- HfTiSi2 in #65: GGA-PBEsol longest distance from Si to its first shell of neighbours 2.966 Å